Calculated properties

CNH* dissociation into NH* and C* on Ru(101̄1) | non-spin-polarized r²SCAN+rVV10//rev-vdW-DF2 in VASP (remark: the same calculation in rev-vdW-DF2 missed its lab check; these minima needn't be the lowest) | forward barrier height from the neighboring reactant-side minimum to the saddle point: 0.634 eV | reverse activation barrier from the local minimum immediately after the transition state: 1.016 eV
SiClF* → SiF* + Cl* step on a NiSi(010) slab | non-spin-polarized r²SCAN+rVV10//rev-vdW-DF2 in VASP (remark: the same calculation in rev-vdW-DF2 missed its lab check; these minima needn't be the lowest) | forward barrier height from the neighboring reactant-side minimum to the saddle point: 0.065 eV | reverse activation barrier from the local minimum immediately after the transition state: 0.465 eV
SiH₂I₂* → SiH₂I* + I* step on a CoSi₂(111) slab | non-spin-polarized r²SCAN+rVV10//rev-vdW-DF2 (remark: the same calculation in rev-vdW-DF2 missed its lab check; these minima needn't be the lowest) | forward barrier height from the neighboring reactant-side minimum to the saddle point: 0.144 eV | reverse activation barrier from the local minimum immediately after the transition state: 1.313 eV
splitting of CH₃N(CH)CH* into co-products CH₃NCH* and CH* on the (111) face of iridium | non-spin-polarized r²SCAN+rVV10//rev-vdW-DF2 in VASP (remark: the same calculation in rev-vdW-DF2 missed its lab check; these minima needn't be the lowest) | forward barrier height from the neighboring reactant-side minimum to the saddle point: 0.703 eV | reverse activation barrier from the local minimum immediately after the transition state: 1.305 eV
reaction C2H5* → C2H4* + H* on hexagonal MoSi2(10-11) | non-spin-polarized r²SCAN+rVV10//rev-vdW-DF2 (remark: the same calculation in rev-vdW-DF2 missed its lab check; these minima needn't be the lowest) | forward barrier height from the neighboring reactant-side minimum to the saddle point: 1.064 eV | reverse activation barrier from the local minimum immediately after the transition state: 0.172 eV
AlH(CH₂CHCH₂)* dissociation into AlH* and CH₂CHCH₂* on the RhAl(110) surface | non-spin-polarized r²SCAN+rVV10//rev-vdW-DF2 in VASP (remark: the same calculation in rev-vdW-DF2 missed its lab check; these minima needn't be the lowest) | forward barrier height from the neighboring reactant-side minimum to the saddle point: 0.777 eV | reverse activation barrier from the local minimum immediately after the transition state: 0.434 eV